Calculated properties

With HSE06-D3(BJ)//r2SCAN+rVV10 with a CCSD(T) cluster correction, we obtain for the reaction H2S(g) → SH* + H* (dissociative adsorption) at the two atoms of one dimer (bare Si and bare Si) on otherwise Cl-terminated Si(001)-(2×1) (2.36 nm² cell) (remark: r2SCAN+rVV10 missed its lab check on barriers) an E_a (relative to the adsorbed state) of 0.40 eV, an E_TS − E(separated reactants) of -0.73 eV and a ΔE‡_rev of 2.03 eV.
Calculations on the etch step (*O)2SiCl2 + HF(g) → (*O)SiCl2F + *OH (HF breaking the Si-O back bond) on α-quartz SiO2(0001) with a silanol number of 9.7 OH/nm² (all geminal) (1.44 nm² cell) with rev-vdW-DF2//r2SCAN+rVV10 (remark: r2SCAN+rVV10 missed its lab check on barriers) yield a forward barrier from the adsorbed state of 1.46 eV, an energy of the transition state with respect to the infinitely separated reactants of 1.02 eV and a backward activation energy E_a,b of 0.93 eV.
Calculations on the reaction Hf(MeCp)2Me(OMe) → Hf(MeCp)2(OMe)* + Me* (Hf(MeCp)2Me(OMe) = methoxo(methyl)bis(methylcyclopentadienyl)hafnium) on hydroxylated monoclinic ZrO2(-111), with 4.5 bridging OH per nm² (1.33 nm² cell) with ωB97M-V//r2SCAN+rVV10 (remark: r2SCAN+rVV10 missed its lab check on barriers; includes a rearrangement of the surface) yield an activation energy E_a referenced to the adsorbed state of 1.14 eV.
With r2SCAN+rVV10, we obtain for the reaction Si2Cl6 → SiCl3* + SiCl3* (dissociative adsorption; SiCl3 = trichlorosilyl) on bare β-Si3N4(0001) (1.50 nm² cell) (remark: this method missed its lab check on barriers) a forward barrier from the adsorbed state of 1.79 eV and a barrier height measured from the separated reactants of -1.83 eV.
Calculations on the reaction Si-H* + MoO2Cl2 → Si-(MoO2Cl2·H)* on 4H-SiC(0001), with one H on each top Si atom (0.98 nm² cell) with ωB97M-V//r2SCAN+rVV10 (remark: r2SCAN+rVV10 missed its lab check on barriers; on the hexagonally stacked one of this polytype's two terraces) yield an activation energy E_a referenced to the adsorbed state of 1.20 eV and an energy of the transition state with respect to the separated reactants of 0.85 eV.
Calculations on the reaction CH3* + H* → CH4(g) (recombinative desorption) at two bonded surface atoms (Ga-CH3 and N-H) on otherwise clean GaN(10-10), strained by −3.0% in its plane (1.24 nm² cell) with r2SCAN+rVV10 (remark: this method missed its lab check on barriers) yield an activation energy E_a of 2.47 eV and a reverse activation energy from the adsorbed products of 1.00 eV.
Calculations on the reaction Si3H8(g) → SiH(SiH3)2* + H* (dissociative adsorption; SiH(SiH3)2 goes to the Ge atom and H to the Si atom) at the two atoms of one dimer (bare Si and bare Ge) on clean Si(001)-2×1 (2.36 nm² cell) with rev-vdW-DF2//r2SCAN+rVV10 (remark: r2SCAN+rVV10 missed its lab check on barriers) yield an E_a (relative to the adsorbed state) of 0.39 eV, an E_TS − E(separated reactants) of -0.44 eV, a ΔE‡_rev of 1.78 eV and an overall energy barrier (largest rise from any state to a later one) of 0.39 eV.
With ωB97M-V//r2SCAN+rVV10 with a CCSD(T) cluster correction, we obtain for the reaction H* + H* → H2(g) (recombinative desorption; both atoms leave one Ge atom) with both atoms from the first of two neighbouring top atoms that aren't dimerised (GeH-H and GeH-H) on H-covered Ge(001)-2×1, strained by +1.5% in its plane (2.64 nm² cell) (remark: r2SCAN+rVV10 missed its lab check on barriers) an activation energy E_a of 1.83 eV and a reverse activation energy from the adsorbed products of 0.64 eV.
With r2SCAN+rVV10, we obtain for the reaction SiH2* → SiH* + H* (decomposition of an adsorbed fragment; the group's H moves to a surface Si atom that is two bonds from its site) bridging the two atoms of one dimer (Si and Si) on otherwise clean Si(001)-2×1 with one P atom in the nearest like top site not bonded to the site (2.36 nm² cell) (remark: this method missed its lab check on barriers) an activation energy E_a of 0.81 eV and a ΔE‡_rev of 0.89 eV.
With r2SCAN+rVV10, we obtain for the reaction O-H* + MoCl5 → O-MoCl4* + HCl at a full inhibitor layer of trimethoxy(propyl)silane (bound by Si(nPr)(OMe)3 + H* → SiC5H13O2* + CH4O; 1.8 per nm²), less one molecule per cell, on TiN(111) covered by a complete O layer continuing the N sublattice, with H on one third of the O atoms (1.62 nm² cell) (remark: not checked against measurements; the adsorbed precursor is ionized, so this holds only at about one per cell) an activation energy E_a referenced to the adsorbed state of 0.62 eV.
Calculations on the reaction H* + H* → H2(g) (recombinative desorption) at neighbouring atoms of two dimers in one row (Si-H and Si-H) on otherwise clean Si(001)-2×1 with one Ga atom as the first atom's dimer partner (2.36 nm² cell) with r2SCAN+rVV10 (remark: this method missed its lab check on barriers; a bare dimer is flat rather than buckled in some state) yield an activation energy E_a of 2.24 eV and a reverse activation energy from the adsorbed products of 0.10 eV.
With HSE06-D3(BJ)//r2SCAN+rVV10, we obtain for the ligand transfer F* + BCl3 → Cl* + BFCl2, which hands Cl to a top In atom (originally bonded to 3 O and 3 F) on fluorinated In2O3(111) surface of the bixbyite phase at a F coverage of 3.4 nm⁻² (1.78 nm² cell) (remark: r2SCAN+rVV10 missed its lab check on barriers; a higher saddle may lie on the way; a lower path may exist; the barrier may be largely the molecule's release from another site) an activation energy E_a, referenced to the adsorbed state of 1.49 eV, an E_TS − E_separated reactants of -0.47 eV, a reverse activation energy from the adsorbed products of 0.90 eV and an overall activation energy with desorption included, taken as the largest climb from any state to a later one of 1.53 eV.
Calculations on the etch step NF3(g) → F (on 2 Mo) + NF2 (near the surface, with no covalent bond to it) (NF3 breaking its N-F bond) on monolayer MoS2, with one top S in 16 missing (1.40 nm² cell) with RPBE//r2SCAN+rVV10 (remark: not checked against measurements; the path was followed in a higher electronic state) yield a forward barrier from the adsorbed state of 0.44 eV, an energy of the transition state with respect to the infinitely separated reactants of 0.56 eV, a backward activation energy E_a,b of 1.58 eV and an overall energy barrier (largest rise from any state to a later one) of 0.56 eV.
With rev-vdW-DF2 on r2SCAN+rVV10 geometries, we obtain for the reaction Si-N + H2O → Si-OH + H-N of one molecule with one Si-N bond in a-SiN:H with 20 at.% H (Si44N62H26 model) (at one 1.79 Å bond picked for a low transition state and for a low product, with the attacked Si bonded to 1 H and 3 N, and the leaving N to 1 H and 2 Si at angles of 109° and 136° to the bond) (remark: barely checked against measurements; the glass is a bond-switching model; probably about 0.2 eV too low, to judge by coupled cluster on molecules) an E_TS − E(lowest state of the molecule beside the bond) of 0.71 eV.
With RPBE//r2SCAN+rVV10, we obtain for the reaction SiMe2(NMe2)2 → SiMe2(NMe2)* + NMe2* (SiMe2(NMe2)2 = bis(dimethylamino)dimethylsilane) on clean copper (111) surface (0.88 nm² cell) (remark: r2SCAN+rVV10 missed its lab check on barriers; a lower path may exist; crowded by its periodic images) an activation energy E_a referenced to the adsorbed state of 1.69 eV and an energy of the transition state with respect to the separated reactants of 2.91 eV.
With r2SCAN+rVV10, we obtain for the reaction SiH4(g) → SiH3* + H* (dissociative adsorption; SiH3 goes to the N atom and H to the Al atom) at two bonded surface atoms (bare Al and bare N) on clean AlN(10-10) (1.23 nm² cell) (remark: this method missed its lab check on barriers) an E_a (relative to the adsorbed state) of 0.03 eV, an E_TS − E(separated reactants) of -0.51 eV and a ΔE‡_rev of 2.08 eV.
Calculations on the reaction toluidine → C7H8N* + H* (by N-H scission; toluidine = p-toluidine) on bare Ru(0001) (1.01 nm² cell) with rev-vdW-DF2//r2SCAN+rVV10 (remark: r2SCAN+rVV10 missed its lab check on barriers) yield an activation energy E_a referenced to the adsorbed state of 0.92 eV and an energy of the transition state with respect to the separated reactants of -2.22 eV.
With rev-vdW-DF2//r2SCAN+rVV10, we obtain for the etch step (*F)2(*O)2(*OH)Zn → the surface without it + ZnF2(g) (ZnF2 leaving; once the site has reacted with 2 HF) on a-InGaZnO4 surface, no adsorbates (1.16 nm² cell) (remark: not checked against measurements; one patch of a glass that a learned potential made; other bonds change too; the products lie above the transition state; the saddle covers only part of the step) an energy barrier of 1.04 eV and an overall activation energy with desorption included, taken as the largest climb from any state to a later one of 2.36 eV.
With r2SCAN+rVV10, we obtain for the reaction O-H* + (O)2GaEt* → (O)3Ga* + C2H6 (later ligand exchange; following O-H* + GaEt3 → O-GaEt2* + C2H6 and then O-H* + O-GaEt2* → (O)2GaEt* + C2H6; the grafted Ga is bonded to two O and two OH of the surface) on hydroxylated β-Ga2O3(010) surface (5.8 terminal OH nm⁻², 5.8 bridging OH nm⁻²) (1.37 nm² cell) (remark: this method missed its lab check on barriers) an activation energy E_a of 1.53 eV and a reverse activation energy from the adsorbed products of 1.29 eV.
Calculations on the reaction PhNMe2 → C8H10N* + H* (by C-H scission; PhNMe2 = N,N-dimethylaniline) on bare Mo(110) (1.12 nm² cell) with r2SCAN+rVV10 (remark: this method missed its lab check on barriers) yield an activation energy E_a referenced to the adsorbed state of 0.87 eV and an energy of the transition state with respect to the separated reactants of -2.71 eV.
Calculations on the reaction Al(CH3)3(g) → Al(CH3)2* + CH3* (dissociative adsorption; Al(CH3)2 goes to the Ga atom and CH3 to the As atom) at two top atoms that surface each other across a trough (bare Ga and bare As) on clean GaAs(110) (1.35 nm² cell) with HSE06-D3(BJ)//r2SCAN+rVV10 (remark: r2SCAN+rVV10 missed its lab check on barriers) yield an E_a (relative to the adsorbed state) of 2.41 eV, an E_TS − E(separated reactants) of 0.99 eV and a ΔE‡_rev of 1.19 eV.
With PBE0-D3(BJ) on r2SCAN+rVV10 geometries, we obtain for the reaction Hf-O + H2 → Hf-H + H-O of one molecule with one Hf-O bond in glassy HfO2 (at the bond with the lowest transition state found) (remark: barely checked against measurements; a learned potential made the glass; probably about 0.2 eV too low, to judge by coupled cluster on molecules; the search is unsure in glasses with a metal; the attacked bond doesn't fully break; a higher saddle may lie on the way) an E_TS − E(lowest state of the molecule beside the bond) of 0.64 eV.
With r2SCAN+rVV10, we obtain for the etch step Cl2(g) → Cl (on 1 O) + Cl (on 1 Ti) (Cl2 breaking its Cl-Cl bond) on bare anatase TiO2(101) (1.16 nm² cell) (remark: not checked against measurements) an activation energy E_a, referenced to the adsorbed state of 0.77 eV, an E_TS − E_separated reactants of 0.32 eV, an activation barrier in the reverse direction of 0.45 eV and an overall barrier (largest rise from any state to a later one) of 0.77 eV.
With r2SCAN+rVV10, we obtain for the reaction MoF6 → MoF5* + F* on clean cobalt (0001) surface (0.84 nm² cell) (remark: this method missed its lab check on barriers) an activation energy E_a referenced to the adsorbed state of 0.35 eV and an energy of the transition state with respect to the separated reactants of -1.48 eV.